Calculated properties

At the r2SCAN+rVV10 level, the (2-1-12) Zr2O surface (P312) shows a surface energy γ of 2.07 J/m^2.

According to r2SCAN meta-GGA, the (11-20) Ba2BiNbO6 surface (R-3) has a surface energy γ of 0.47 J/m^2.

According to r2SCAN meta-GGA, the (112) Mn3Fe3Ga2 surface (Pmmm) has a surface energy γ of 1.74 J/m^2.

At the r2SCAN meta-GGA level, the (111) La4AgO7 surface (C2/m) shows a surface energy γ of 0.76 J/m^2.